Calculated properties

Formula; Space group; Theory; Result
CaGeSb₂; #123; r2SCAN; volume per atom 25.2 Å^3/atom
AlO(OH); Pmn21; r2SCAN+D4, at 0 K, by one route; spontaneous polarization 22.1 μC/cm²
LiAlF4; Cmmm; r2SCAN+rVV10; volume per atom 9.5 Å^3/atom
Pt₅PbSn; #123; r2SCAN; "volumetric mass density 17.12 g/cm³; signed distance to the hull of all other phases (positive above) 88 meV/atom; cohesive energy 5.15 eV atom⁻¹; DOS at the Fermi level 0.16 per eV per atom"